Simulation summary

r2SCAN meta-GGA run on tetragonal ZrIrAs [P4/nmm, no. 129] finished: density = 9.876 g/cm³, mean distance to the nearest neighbour = 2.692 Å
BEEF-vdW run on tetragonal Al₄NPAs₂ [P4̄m2, no. 115] finished: elastic constant C33 = 115.4 GPa, elastic constant C44 = 61.20 GPa, Poisson's ratio (Hill average) = 0.257, Vickers hardness (empirical estimate) = 7.573 GPa, longitudinal speed of sound in a polycrystal = 6.788 km/s, transverse speed of sound in a polycrystal = 3.882 km/s
DFT (PBEsol) run on orthorhombic PtPdCu₃ [Imm2, no. 44], cell parameters taken from PtPdNi₃ finished: density of states within about 0.2 eV of the Fermi level = 0.546 states/eV per atom
HSE06 hybrid DFT run on monoclinic GaAlBAs₃ [Cm, no. 8] finished: longitudinal speed of sound in a polycrystal = 6.013 km/s, transverse speed of sound in a polycrystal = 3.590 km/s, elastic Debye temperature = 439.5 K
DFT (PBEsol) run on monoclinic Pb₃S₂Te [C2/m, no. 12], Immm-ordered (remark: doubtful: the gap is so narrow that the bands may be crossed or inverted) finished: computed band gap = 0.1 eV
MACE-MPA-0+D3(BJ) (machine-learned potential) run on tetragonal CuCd₂AlTe₄ [I4̄2m, no. 121] finished: shear modulus (Hill average) = 14.55 GPa, Young's modulus (Hill average) = 39.56 GPa, elastic constant C11 = 56.74 GPa, elastic constant C12 = 39.71 GPa, elastic constant C13 = 42.43 GPa, elastic constant C33 = 60.19 GPa
PBEsol+DMFT run on tetragonal HfRh [P4/mmm, no. 123] finished: computed band gap = 0.0 eV; vs observed: HfRh (phase not stated): band gap = 0 eV (a metal, no gap)
HSE06 hybrid DFT run on cubic ZnLi₇ [Fm3̄m, no. 225] finished: computed band gap = 0.0 eV